We ran DFT-r2SCAN on a CdCu₂SiSeS₃(111) slab in Cm and found that its surface energy is 0.50 J/m2.